DFT-PBE run on Au2GdMg [P63/mmc] finished: maximum local magnetic moment = 6.97 Bohr magnetons, magnetisation μ0M = 0.00 T, magnitude of the spin polarisation P at the Fermi energy = 0.0 %, ferromagnetic stabilization energy relative to the lowest competing magnetic order = -2 meV per magnetic atom
DFT-r2SCAN run on Cr2H13Zr5 [I-4m2] finished: maximum local magnetic moment = 2.69 Bohr magnetons, magnetisation μ0M = 0.00 T, magnitude of the spin polarisation P at the Fermi energy = 0.0 %, ferromagnetic stabilization energy relative to the lowest competing magnetic order = -206.4 meV per magnetic atom
DFT-r2SCAN run on AgAl3Ce [I4mm] (remark: the magnetic order is undecided) finished: maximum local magnetic moment = 0.97 Bohr magnetons, magnetisation μ0M = 0.00 T, magnitude of the spin polarisation P at the Fermi energy = 0.0 %, ferromagnetic stabilization energy relative to the lowest competing magnetic order = -1 meV per magnetic atom
r²SCAN+rVV10 run on BaOsNbO6 [P312] finished: maximum local magnetic moment = 1.39 Bohr magnetons, magnetisation μ0M = 0.00 T, ferromagnetic stabilization energy relative to the lowest competing magnetic order = -9 meV per magnetic atom
DFT-PBE run on Fe2NiPtN [P4/mmm] finished: maximum local magnetic moment = 2.45 Bohr magnetons, magnetisation μ0M = 1.28 T, magnitude of the spin polarisation P at the Fermi energy = 69 %, ferromagnetic stabilization energy relative to the lowest competing magnetic order = 39 meV per magnetic atom
DFT-r2SCAN run on Mn2Rh4GaSb [P4/mmm] finished: maximum local magnetic moment = 4.00 Bohr magnetons, magnetisation μ0M = 1.01 T, magnitude of the spin polarisation P at the Fermi energy = 71 %, ferromagnetic stabilization energy relative to the lowest competing magnetic order = 20 meV per magnetic atom
DFT-r2SCAN run on CuHTi [P4/nmm] finished: maximum local magnetic moment = 0.32 Bohr magnetons, magnetisation μ0M = 0.00 T, magnitude of the spin polarisation P at the Fermi energy = 0.0 %, ferromagnetic stabilization energy relative to the lowest competing magnetic order = -6.5 meV per magnetic atom
DFT-r2SCAN run on Re2CoIr7 [P4/nmm] finished: maximum local magnetic moment = 2.08 Bohr magnetons, magnetisation μ0M = 0.00 T, magnitude of the spin polarisation P at the Fermi energy = 0.0 %, ferromagnetic stabilization energy relative to the lowest competing magnetic order = -4 meV per magnetic atom
DFT-r2SCAN run on Sc2Cr4Ge5 [Ibam] finished: maximum local magnetic moment = 2.86 Bohr magnetons, magnetisation μ0M = 0.00 T, magnitude of the spin polarisation P at the Fermi energy = 0.0 %, ferromagnetic stabilization energy relative to the lowest competing magnetic order = -92 meV per magnetic atom
r²SCAN+U run on Ba2CrO6Os [P-6m2] finished: maximum local magnetic moment = 2.27 Bohr magnetons, magnetisation μ0M = 0.00 T
r²SCAN+rVV10 run on Cr2O3 [R-3c] finished: maximum local magnetic moment = 2.34 Bohr magnetons, magnetisation μ0M = 0.00 T, ferromagnetic stabilization energy relative to the lowest competing magnetic order = -76 meV per magnetic atom [measured: ordered moment = 2.8 μB (for Cr, 4.2 K)]
r²SCAN+U+rVV10 run on Cl6FeW [P1] finished: maximum local magnetic moment = 3.57 Bohr magnetons, magnetisation μ0M = 0.00 T, ferromagnetic stabilization energy relative to the lowest competing magnetic order = -6 meV per magnetic atom
DFT-r2SCAN run on CoFe4Ir2Ni [R-3m] finished: maximum local magnetic moment = 3.26 Bohr magnetons, magnetisation μ0M = 1.99 T, magnitude of the spin polarisation P at the Fermi energy = 75 %, ferromagnetic stabilization energy relative to the lowest competing magnetic order = 39 meV per magnetic atom
DFT-r2SCAN run on GeNiTi [P63/mmc] finished: maximum local magnetic moment = 0.44 Bohr magnetons, magnetisation μ0M = 0.20 T, magnitude of the spin polarisation P at the Fermi energy = 20 %, ferromagnetic stabilization energy relative to the lowest competing magnetic order = 4.8 meV per magnetic atom
DFT-r2SCAN run on Gd2Cr2C3 [C2/m] (remark: the magnetic order is undecided) finished: maximum local magnetic moment = 6.97 Bohr magnetons, magnetisation μ0M = 0.05 T, magnitude of the spin polarisation P at the Fermi energy = 3 %, ferromagnetic stabilization energy relative to the lowest competing magnetic order = -9 meV per magnetic atom
DFT-PBE run on CrPdAs [P4/nmm] finished: maximum local magnetic moment = 2.88 Bohr magnetons, magnetisation μ0M = 0.75 T, magnitude of the spin polarisation P at the Fermi energy = 47 %, ferromagnetic stabilization energy relative to the lowest competing magnetic order = 88 meV per magnetic atom
DFT-r2SCAN run on FeNaNiO4 [P2/m] (remark: the magnetic order is undecided) finished: maximum local magnetic moment = 3.87 Bohr magnetons, magnetisation μ0M = 0.45 T, magnitude of the spin polarisation P at the Fermi energy = 100 %, ferromagnetic stabilization energy relative to the lowest competing magnetic order = 0.0 meV per magnetic atom
r²SCAN+U run on FeMo2O7 [P21/c] finished: maximum local magnetic moment = 3.49 Bohr magnetons, magnetisation μ0M = 0.00 T, ferromagnetic stabilization energy relative to the lowest competing magnetic order = -2 meV per magnetic atom
DFT-PBE run on CoLi2O8W2 [P-1] finished: maximum local magnetic moment = 2.44 Bohr magnetons, magnetisation μ0M = 0.00 T, ferromagnetic stabilization energy relative to the lowest competing magnetic order = -10 meV per magnetic atom
r²SCAN+U run on SrTi2O4 [Cmcm] finished: maximum local magnetic moment = 0.65 Bohr magnetons, magnetisation μ0M = 0.00 T, ferromagnetic stabilization energy relative to the lowest competing magnetic order = -93 meV per magnetic atom
DFT-r2SCAN run on B4Ce4Co3Ir7 [R-3m] finished: maximum local magnetic moment = 0.75 Bohr magnetons, magnetisation μ0M = 0.04 T, magnitude of the spin polarisation P at the Fermi energy = 6 %
DFT-r2SCAN run on Al9Fe2Zr8 [P-6m2] finished: maximum local magnetic moment = 2.75 Bohr magnetons, magnetisation μ0M = 0.00 T, magnitude of the spin polarisation P at the Fermi energy = 0.0 %, ferromagnetic stabilization energy relative to the lowest competing magnetic order = -78 meV per magnetic atom
DFT-r2SCAN run on CrWMoO6 [P312] finished: maximum local magnetic moment = 2.21 Bohr magnetons, magnetisation μ0M = 0.00 T
r²SCAN+rVV10 run on FeTaTe3 [P21/m] finished: maximum local magnetic moment = 2.78 Bohr magnetons, magnetisation μ0M = 0.00 T, ferromagnetic stabilization energy relative to the lowest competing magnetic order = -91 meV per magnetic atom
DFT-r2SCAN run on KNiF2 [P4/mmm] finished: maximum local magnetic moment = 1.06 Bohr magnetons, magnetisation μ0M = 0.00 T, ferromagnetic stabilization energy relative to the lowest competing magnetic order = -49 meV per magnetic atom
DFT-r2SCAN run on Y2Fe5Ni3B2 [P6mm] finished: maximum local magnetic moment = 2.93 Bohr magnetons, magnetisation μ0M = 0.00 T, magnitude of the spin polarisation P at the Fermi energy = 0.0 %, ferromagnetic stabilization energy relative to the lowest competing magnetic order = -12 meV per magnetic atom
DFT-r2SCAN run on Mn4BeB3 [Pm] finished: maximum local magnetic moment = 2.36 Bohr magnetons, magnetisation μ0M = 1.48 T, magnitude of the spin polarisation P at the Fermi energy = 26 %, ferromagnetic stabilization energy relative to the lowest competing magnetic order = 46 meV per magnetic atom
r²SCAN+U run on F3InV [Pm-3m] finished: maximum local magnetic moment = 2.28 Bohr magnetons, magnetisation μ0M = 0.00 T, ferromagnetic stabilization energy relative to the lowest competing magnetic order = -30 meV per magnetic atom
DFT-r2SCAN run on CaCrN [P42/mmc] finished: maximum local magnetic moment = 2.39 Bohr magnetons, magnetisation μ0M = 0.00 T, magnitude of the spin polarisation P at the Fermi energy = 0.0 %, ferromagnetic stabilization energy relative to the lowest competing magnetic order = -161 meV per magnetic atom
DFT-r2SCAN run on CrNiRh [Pmma] finished: maximum local magnetic moment = 2.78 Bohr magnetons, magnetisation μ0M = 0.00 T, magnitude of the spin polarisation P at the Fermi energy = 0.0 %, ferromagnetic stabilization energy relative to the lowest competing magnetic order = -133 meV per magnetic atom
r²SCAN+rVV10 run on RbFeZnAs2 [Cmme] finished: maximum local magnetic moment = 3.07 Bohr magnetons, magnetisation μ0M = 0.00 T, ferromagnetic stabilization energy relative to the lowest competing magnetic order = -357.5 meV per magnetic atom
r²SCAN+U+rVV10 run on Cl4MgMn2Te [P-3m1] finished: maximum local magnetic moment = 4.40 Bohr magnetons, magnetisation μ0M = 0.00 T, ferromagnetic stabilization energy relative to the lowest competing magnetic order = -49 meV per magnetic atom